## O-site C with added H close to the a-HfO2/a-In3GaZn2O8 interface, 2.5 angstroms inside the In3GaZn2O8 (amorphous) from interface 1
r²SCAN results
remark: one site in one model; one charge is only metastable; the glass itself may hold the carrier; includes a wider rearrangement of the stack; the same calculation in HSE06 missed its lab check
thermodynamic charge-state transition energy (+2/+1) measured from the valence band top of amorphous In3GaZn2O8: 1.54 eV
thermodynamic charge-state transition energy (+1/0) measured from the valence band top of amorphous In3GaZn2O8: 1.81 eV

## C on O's site with added H near the interface of amorphous Al2O3 on amorphous In3GaZn2O8, 0.3 Å into the amorphous Al2O3 from interface 1
HISS results
remark: one site in one model; a metastable level in HSE06; the glass itself may hold the carrier; includes a wider rearrangement of the stack; its depth differs with its charge; the same calculation in HSE06 missed its lab check
thermodynamic charge-state transition energy (+2/+1) measured from the valence band top of amorphous In3GaZn2O8: 2.66 eV